{"formula": "rhombohedral AlLaO3", "sg": "R-3c, No. 167", "case": "gallium-for-lanthanum substitution", "xc": "DFT-r2SCAN", "shortest Ga–O bond length, q = +2 [Å]": 2.04, "Ga displacement from the ideal lattice site, charge state +2 [Å]": 0.72, "shortest Ga–O bond length, q = +1 [Å]": 1.95, "Ga displacement from the ideal lattice site, charge state +1 [Å]": 0.76, "shortest Ga–O bond length, q = 0 [Å]": 1.96, "Ga displacement from the ideal lattice site, charge state 0 [Å]": 0.74}